First-principles data

With DFT (r2SCAN), we obtain for CsIrO4 (space group C2/c) a volume per atom of 21 Å³ per atom. With DFT (r2SCAN), we obtain for Rh2B3 (space group C2/m) (no spin) a bulk modulus K of 210 GPa. With r2SCAN+D4, we obtain for GaOBr (space group Pca21, orthorhombic) an energy of exfoliation of 11.7 meV/Å² and an electron affinity (EA) of the free-standing layer of 4.44 eV. Calculations on KFe2F7 (space group I4/mmm) with r2SCAN+U yield a maximum on-site magnetic moment of 3.87 μ_B, a saturation magnetic polarisation J_s of 0.00 T and an energy change from FM to the most stable non-FM ordering of -86 meV per magnetic atom.